Simulation summary

At the r²SCAN level, C incorporated on the O sublattice (C_O) in alpha-quartz silica (charge -1, C1 symmetry, atom: the defect's C, with 2 Si as neighbours) shows a largest principal self-force constant with all other atoms frozen of 47.7 eV/Å², an on-site IFC (intermediate axis, other atoms fixed) of 12.1 eV/Å² and an on-site force constant along the softest direction (all other atoms fixed) of 4.87 eV/Å².
According to r²SCAN, a defect pair of Si on the N site and an interstitial H atom (Si_N–H_i) in β-silicon nitride (charge 0, C1 but nearly Cs symmetry, atom: the defect's H, with 1 Si as neighbours) has a largest principal self-force constant with all other atoms frozen of 18.3 eV/Å², an on-site IFC (intermediate axis, other atoms fixed) of 2.46 eV/Å², an on-site force constant along the softest direction (all other atoms fixed) of 1.49 eV/Å² and an EZP(H) − EZP(D) in the harmonic approximation of 66 meV.
According to r²SCAN, a defect pair of a substitutional C atom and a substitutional N atom (C_Si–N_Si) in diamond cubic silicon [No. 227] (charge 0, C3v symmetry, atom: the defect's C, with 3 Si as neighbours) has a largest principal self-force constant with all other atoms frozen of 19.8 eV/Å², an on-site IFC (intermediate axis, other atoms fixed) of 19.6 eV/Å² and an on-site force constant along the softest direction (all other atoms fixed) of 5.76 eV/Å².
According to r²SCAN, a defect pair of C incorporated on the O sublattice and Si incorporated on the Hf sublattice (C_O–Si_Hf) in m-hafnium oxide (charge -2, at a 4-fold site of O, C1 symmetry, atom: the defect's Si, with 3 O and 1 C as neighbours) has a largest principal self-force constant with all other atoms frozen of 34.4 eV/Å², an on-site IFC (intermediate axis, other atoms fixed) of 30.1 eV/Å² and an on-site force constant along the softest direction (all other atoms fixed) of 19.6 eV/Å².
At the r²SCAN level, a defect pair of Cl incorporated on the C sublattice and an interstitial H atom (Cl_C–H_i) in 4H-silicon carbide [No. 186] (4H polytype, charge 0, Cs symmetry, atom: the defect's H, with 1 Si as neighbours) shows a largest principal self-force constant with all other atoms frozen of 18.1 eV/Å², an on-site IFC (intermediate axis, other atoms fixed) of 7.10 eV/Å², an on-site force constant along the softest direction (all other atoms fixed) of 7.03 eV/Å² and an EZP(H) − EZP(D) in the harmonic approximation of 89 meV.